Relaxed structures from a DFT study of these cases:
- B on C's site with added H near the interface of SiO2 on the polar faces of 4H-SiC
- B on C's site near the interface of SiO2 on the polar faces of 4H-SiC

They can include metastable forms and reference structures, such as a clean host or a free molecule. Learned potentials proposed many of the starting structures, and made any amorphous part.

A periodic cell (BC90H9O63Si120), relaxed in HSE06:
283
Lattice="11.0972 0 0 -0.4268 11.089 0 -0.8096 0.6209 25.9901" pbc="T T T"
C 4.058 4.633 0.51
C 3.167 7.623 0.635
C 7.963 1.045 0.74
C 4.932 1.633 0.657
C 0.969 5.298 0.731
C 6.154 6.862 0.71
C 8.271 9.03 0.71
C 10.85 0.11 0.78
C 1.886 2.379 0.77
C 10.013 3.05 0.802
C 7.031 3.889 0.786
C 9.183 6.066 0.812
C 0.181 8.288 0.812
C 5.303 9.816 0.789
C 2.317 10.558 0.769
Si 3.626 2.897 1.242
Si 2.75 5.85 1.178
Si 5.735 5.128 1.3
Si 4.874 8.085 1.338
Si 7.033 10.325 1.279
Si 1.459 0.66 1.391
Si 6.596 2.174 1.358
Si 0.606 3.577 1.395
Si 8.736 4.318 1.399
Si -0.227 6.582 1.443
Si 7.853 7.32 1.355
Si 1.894 8.817 1.351
Si 9.98 9.497 1.386
Si 4.033 11.042 1.369
Si 9.632 1.363 1.508
C 2.749 5.841 3.127
C 6.593 2.15 3.241
C 3.62 2.897 3.166
C 5.726 5.11 3.198
C 7.875 7.317 3.235
C 4.876 8.071 3.219
C 1.904 8.803 3.236
C 7.033 10.312 3.194
C 4.034 11.035 3.246
C 1.468 0.666 3.267
C 9.601 1.386 3.339
C 0.619 3.607 3.27
C 8.735 4.355 3.268
C -0.222 6.57 3.294
C 9.999 9.519 3.264
Si 5.308 3.385 3.845
Si 2.341 4.124 3.824
Si 4.447 6.339 3.823
Si 6.591 8.57 3.834
Si 6.17 0.427 3.863
Si 3.184 1.177 3.86
Si 0.21 1.893 3.925
Si 8.297 2.631 3.893
Si 10.445 4.842 3.894
Si 7.436 5.593 3.855
Si 1.497 7.07 3.852
Si 9.581 7.802 3.889
Si 3.606 9.306 3.866
Si 0.618 10.024 3.883
Si 8.725 10.749 3.901
C 5.312 3.379 5.742
C 2.344 4.124 5.733
C 7.44 5.595 5.743
C 4.452 6.341 5.723
C 1.494 7.072 5.745
C 6.589 8.564 5.731
C 6.169 0.415 5.752
C 3.184 1.172 5.76
C 0.201 1.896 5.796
C 8.296 2.63 5.77
C 10.443 4.847 5.769
C 9.584 7.806 5.769
C 3.607 9.303 5.758
C 0.622 10.028 5.774
C 8.724 10.753 5.777
Si 1.482 0.667 6.403
Si 9.579 1.394 6.383
Si 6.584 2.136 6.375
Si 3.612 2.891 6.386
Si 0.641 3.627 6.379
Si 8.727 4.36 6.368
Si 5.727 5.11 6.355
Si 2.762 5.842 6.38
Si -0.216 6.577 6.366
Si 7.863 7.327 6.357
Si 4.883 8.064 6.364
Si 1.908 8.797 6.387
Si 10.011 9.531 6.395
Si 7.016 10.276 6.39
Si 4.036 11.025 6.389
C 8.731 4.359 8.243
C 5.724 5.112 8.236
C -0.212 6.583 8.239
C 7.861 7.335 8.229
C 1.481 0.671 8.29
C 9.577 1.391 8.253
C 6.579 2.126 8.255
C 3.613 2.885 8.283
C 0.645 3.629 8.255
C 2.758 5.841 8.275
C 4.886 8.061 8.254
C 1.907 8.798 8.275
C 10.012 9.537 8.276
C 7.017 10.28 8.276
C 4.036 11.019 8.285
Si 10.04 3.107 8.843
Si 6.99 3.86 8.825
Si 9.161 6.118 8.815
Si 7.874 0.919 8.907
Si 4.881 1.65 8.939
Si 1.91 2.402 8.924
Si 4.033 4.608 8.914
Si 1.051 5.347 8.906
Si 6.163 6.831 8.879
Si 3.188 7.566 8.909
Si 0.197 8.302 8.893
Si 8.298 9.048 8.895
Si 5.314 9.778 8.907
Si 2.331 10.523 8.916
Si -0.662 11.268 8.905
C 10.05 3.097 10.701
C 6.982 3.853 10.672
C 9.159 6.127 10.659
C 7.877 0.925 10.812
C 1.906 2.414 10.827
C 4.036 4.609 10.818
C 1.047 5.345 10.813
C 6.165 6.828 10.774
C 3.19 7.568 10.813
C 0.19 8.296 10.778
C 8.301 9.048 10.787
C 5.328 9.765 10.799
C 2.328 10.523 10.804
C -0.665 11.279 10.795
C 4.878 1.645 10.868
Si 8.73 4.361 11.079
Si 1.475 0.683 11.416
Si 9.584 1.43 11.444
Si 6.606 2.172 11.432
Si 5.77 5.093 11.378
Si 2.759 5.844 11.446
Si -0.264 6.564 11.384
Si 7.88 7.304 11.375
Si 1.889 8.797 11.405
Si 10.017 9.547 11.387
Si 7.027 10.281 11.427
Si 3.597 2.902 11.502
Si 0.599 3.624 11.453
Si 4.901 8.052 11.45
Si 4.049 10.964 11.463
C 8.74 4.361 12.8
C 1.447 0.706 13.274
C 5.817 5.083 13.257
C -0.305 6.534 13.283
C 7.891 7.282 13.27
C 1.828 8.772 13.279
C 10.024 9.565 13.257
C 7.044 10.29 13.314
C 9.564 1.465 13.415
C 6.646 2.232 13.354
C 0.55 3.636 13.406
C 2.769 5.871 13.35
C 4.912 8.028 13.395
C 3.564 2.965 13.459
B 4.018 11.002 13.471
Si 10.186 4.805 13.834
Si 7.634 5.449 13.779
Si 9.587 7.824 13.834
Si 8.362 2.911 13.856
Si 5.342 3.425 13.949
Si 4.55 6.278 13.913
Si 1.386 7.054 13.89
Si 6.657 8.54 13.95
Si 0.615 10.067 13.884
Si 8.743 10.779 13.917
Si 6.282 0.517 13.963
Si 3.111 1.221 14.018
Si 0.192 1.885 13.99
Si 2.231 4.214 14.033
Si 3.477 9.058 14.043
H 4.446 10.438 14.455
C 8.717 4.423 15.12
H 1.238 7.115 15.341
O 4.77 6.141 15.545
O 9.528 7.945 15.465
O 0.691 10.232 15.527
O 8.748 10.515 15.547
O 6.232 0.533 15.59
O 5.518 3.623 15.579
O 6.984 8.578 15.58
O 2.871 1.159 15.653
O 0.344 1.649 15.655
O 1.97 4.487 15.651
O 3.252 8.804 15.654
Si 8.483 9.01 16.115
Si 1.476 0.574 16.238
H 8.698 4.459 16.205
Si 5.169 4.896 16.514
H 10.369 1.769 17.088
Si 2.377 5.095 17.102
Si 6.251 0.79 17.167
O 2.403 6.707 17.151
Si 3.03 8.199 17.151
O 7.455 1.826 17.402
O 3.863 4.537 17.393
O 6.251 5.268 17.649
O 4.891 1.488 17.726
O 8.746 8.955 17.683
O 4.501 8.196 17.803
O 1.179 11.486 17.834
O 6.038 10.422 17.859
O 10.028 1.569 17.97
O 2.043 9.084 18.076
O 1.485 4.532 18.324
Si 8.633 2.191 18.432
O 8.748 3.812 18.538
Si 5.555 9.08 18.634
O 8.951 6.51 18.743
Si 8.374 8.014 18.937
Si 1.455 10.317 18.947
O 6.763 8.082 19.018
Si 4.546 2.221 19.136
Si 5.867 5.042 19.247
O 2.981 2.586 19.296
O 5.46 3.495 19.43
Si 8.698 5.101 19.513
Si 1.871 3.689 19.664
H 4.821 5.948 19.711
O 0.055 10.022 19.681
O 8.201 1.49 19.821
O 4.856 9.553 19.996
O 7.209 5.24 20.131
O 0.514 3.005 20.221
O 2.506 10.662 20.153
O 4.97 1.155 20.262
O 9.003 8.645 20.269
O 9.779 4.874 20.684
Si 4.054 10.769 20.666
Si 10.074 9.704 20.838
O 2.427 4.657 20.87
Si 8.683 1.185 21.322
Si -0.518 3.616 21.323
O 9.26 11.002 21.355
O 9.538 2.486 21.782
O 1.059 6.704 21.762
O -0.258 9.006 22.082
O 7.349 0.949 22.227
Si 1.663 5.255 22.175
O 4.514 10.696 22.218
O 0.424 4.232 22.508
Si 0.194 7.631 22.768
Si 5.62 11.533 23.072
O 9.976 6.782 23.222
O 2.549 5.512 23.504
O 5.222 1.571 23.851
O 8.834 4.457 24.127
O 1.146 7.92 24.05
O 4.109 3.699 24.238
O 9.764 2.031 24.347
O 5.082 5.992 24.327
O 3.933 8.181 24.284
O 6.676 8.246 24.301
O 2.381 10.115 24.349
O 6.158 10.647 24.298
O 2.624 1.58 24.382
O 8.706 10.38 24.358
O -0.002 11.242 24.353
Si 9.594 5.872 24.492
Si 3.682 5.177 24.615
Si 4.074 2.205 24.765
Si 5.317 7.514 24.835
Si 2.439 8.561 24.777
Si 7.311 9.675 24.848
Si 1.498 11.32 24.919
Si 9.633 11.626 24.91
Si 8.799 3.12 25.07
O -0.096 5.665 25.311
O 7.449 2.141 25.355
O 8.555 6.759 25.371
H 0.994 3.008 25.666
H 6.253 4.497 25.682
H -0.648 8.864 25.708
H 4.464 10.448 25.687
